With r²SCAN, we obtain for Zr<sub>2</sub>BN [P6<sub>3</sub>/mmc, hexagonal] a volumetric mass density of 6.63 g cm⁻³, a cohesive energy (E<sub>coh</sub>) of 6.94 eV/atom and a DOS(E<sub>F</sub>) of 0.34 per eV per atom.